DFT results

Compound; Theory; Shortest bond from adsorbate Si to surface Mo [Å]; Shortest bond from adsorbate Cl to surface Mo [Å]; C-H bond length within the adsorbate [Å]; C-Si bond length within the adsorbate [Å]; Longest Si-Cl bond length within the adsorbate [Å]
SiCl2CH3 adsorbed on the (110) facet of Mo5Si3 with Si as the terminating layer; rev-vdW-DF2; 2.50; 2.62; 1.10; 1.88; 2.20